Computed values

r²SCAN gives Nb2SnC (space group R-3m) a volume of 16.5 Å³ per atom. r2SCANh predicts that TlAg6Cu6Al11S24 (space group No. 5) has a formation energy of -0.89 eV per atom. r2SCAN+rVV10 predicts that La3PaO7 (space group No. 63) has a holes' least distance to the next band, among the states near their edge of 0.00 eV, a hole mass in the lightest direction of 2.75 mₑ, a hole mass in the heaviest direction of 5.90 mₑ, a distance from the holes' edge to the other spin's of 0.00 eV and a holes' distance to the next band at their edge of 0.14 eV. r²SCAN predicts that ScB2C2 (space group No. 55) has a density of 3.26 g/cm³, an energy above competing phases of 4 meV/atom, a cohesive energy of 6.87 eV/atom and a states at Fermi level of 0.18 per eV per atom. In the lab, ScB2C2 (Pbam) shows a density of 3.35 g/cm³ (from unit cell). r²SCAN predicts that Li8Ti16B40H2Cl (space group No. 166) has a formation energy of -0.91 eV per atom. HSE06 predicts that LiCuZnSiS4 (space group No. 82) has a calculated least direct gap of 3.58 eV. r²SCAN predicts that Ir3Zn2Al2 (space group No. 139) has a net magnetic moment of 0.00 μB per atom. r2SCAN, from the Fermi surface gives ZrCo2Si2 (space group No. 129) a mean plasma frequency of 3.58 eV. r2SCAN+rVV10 gives Pb7Hf3O20 (space group No. 65) a volume of 13.5 Å³ per atom. HSE06 gives BaSrSiO4 (space group No. 14) a calculated least direct gap of 6.57 eV. r²SCAN predicts that the (10-10) surface of ScNi3Cu2 (space group No. 186) (no spin) has a work function of 3.84 eV. r²SCAN gives MgTiN2 (space group No. 123) a shear modulus of 180 GPa and a Young's modulus of 430 GPa. r²SCAN predicts that the (010) surface of Sr2BeMnO5 (space group No. 74) has a surface energy of 0.45 J/m². r2SCAN+rVV10 predicts that Sr2CoSb2 (space group I-42d) has a net magnetic moment of 0.00 μB per atom. r²SCAN gives ThHfO4 (space group C2/c) a static dielectric constant of 20.5. r²SCAN gives a neutral O vacancy in KIrO4 (space group I41/a) (O-rich) a formation energy of 0.62 eV. r²SCAN gives La2SiC (space group No. 11) a calculated band gap of 0.00 eV. r²SCAN gives Ti3Al2Bi (space group No. 129) (remark: the magnetic order is undecided) a largest atomic moment of 1.01 μB, a magnetisation of 0.00 T, a size of the spin polarisation at Fermi level of 0.00 % and a lead of parallel spins over the best other order of -2 meV per magnetic atom. r2SCAN+D4 predicts that Nb5Sb9Se20 (space group P1) has a density of 5.71 g/cm³, an energy above competing phases of 79 meV/atom and a states at Fermi level of 0.15 per eV per atom. HSE06+D3 predicts that Cu2SiSe2S (space group No. 36) has a volume of 18.9 Å³ per atom. r2SCAN+rVV10 predicts that RbAlS2 (space group C2/c) has a volume of 27.6 Å³ per atom. r²SCAN gives HfWC2 (space group No. 160) a shear modulus of 216 GPa and a Young's modulus of 526 GPa. r2SCAN+U+rVV10 gives the (100) surface of NaCrF6 (space group No. 132) a surface energy of 0.31 J/m². PBEsol predicts that BaTiN2 (space group P4/nmm) has a bulk modulus of 114 GPa. HSE06 predicts that ScSbO4 (space group I41md) has a calculated least direct gap of 3.03 eV and a calculated band gap with spin-orbit coupling of 3.04 eV. r²SCAN predicts that tetrataenite (FeNi) has a formation energy of -0.10 eV per atom. r²SCAN predicts that the (101) surface of CsMgPO4 (space group No. 62) has a surface energy of 0.57 J/m². r²SCAN gives WAl3 (space group C2/m) a density of 7.32 g/cm³, an energy above competing phases of 28 meV/atom, a cohesive energy of 4.86 eV/atom and a states at Fermi level of 0.10 per eV per atom. r²SCAN gives Sn2Nb2O7 (space group No. 45) a density of 5.60 g/cm³, an energy above competing phases of 89 meV/atom and a cohesive energy of 5.85 eV/atom. r2SCAN+rVV10 gives Ag3AuTe2 (space group No. 214) a net magnetic moment of 0.00 μB per atom. r²SCAN predicts that the (11-23) surface of NiB4 (space group R-3m) (no spin) has a work function of 5.21 eV. r²SCAN gives the (12-2) surface of CaAg5BeAl5Te12 (space group C2) a surface energy of 0.33 J/m².